| Crystal | Space group | Method | Remark | Formation energy [eV/atom] |
|---|---|---|---|---|
| tetragonal Ca2TiSnO6 | P4/mmm, No. 123 | PBEsol | doubtful: it includes the strain energy of another functional's geometry | -2.69 |